Simulation summary

| crystal | symmetry | case | functional | remark | formation enthalpy [eV] |
|---|---|---|---|---|---|
| Sr2SnO4 | Pbam | neutral missing tin atom, 28-atom supercell, referenced to the pure elements | r2SCAN+rVV10 | doubtful: it includes the strain energy of another functional's geometry | 11.0 |
| YScGa | P4/nmm | neutral gallium on the scandium site, 24-atom supercell, referenced to the pure elements | r2SCAN | - | -0.3 |
| Ca2Pd6As3 | P31m | neutral arsenic on the palladium site (10-fold site), 33-atom supercell, referenced to the pure elements | HSE06 | doubtful: it includes the strain energy of another functional's geometry | 0.7 |
| Zr10Ga3Bi3 | P-62m | neutral gallium on the zirconium site (next to 3 Bi, 2 Ga and 10 Zr), 32-atom supercell, referenced to the pure elements | HSE06 | doubtful: it includes the strain energy of another functional's geometry | 0.9 |
| ordered Ta0.375Nb0.625As0.375P0.625 | Cm | neutral phosphorus on the arsenic site (site 2 of 3), 32-atom supercell, referenced to the pure elements | HSE06 | doubtful: it includes the strain energy of another functional's geometry | -0.5 |
| Al6P2As3Sb | Pm | neutral aluminum on the antimony site, 72-atom supercell, referenced to the pure elements | r2SCAN | - | 2.6 |
| NbMo3 | P4/mmm | neutral missing niobium atom, niobium-rich, 32 atoms/cell | PBEsol | - | 4.4 |
| HfSn3O8 | P2 | neutral copper interstitial, 24-atom supercell, referenced to the pure elements | LDA | doubtful: it includes the strain energy of another functional's geometry | 3.3 |
| NbWMo2Si8 | I4/mmm | neutral Si vacancy (next to 4 Mo, 1 Nb and 5 Si), 24-atom cell, from the pure elements | optB88-vdW | doubtful: it includes the strain energy of another functional's geometry | 2.5 |
| Ag14GaGe | Amm2 | neutral gallium self-interstitial, 32-atom supercell, referenced to the pure elements | PBEsol | - | 1.8 |
| Ca4Mg | Cc | neutral Mg vacancy, 30-atom cell, Ca-rich | r2SCAN+D3(BJ) | doubtful: it includes the strain energy of another functional's geometry | 0.7 |
| La2Y3LuO9 | P3m1 | neutral lutetium on the yttrium site (site 2 of 3), 45-atom supercell, referenced to the pure elements | PBEsol | - | 0.2 |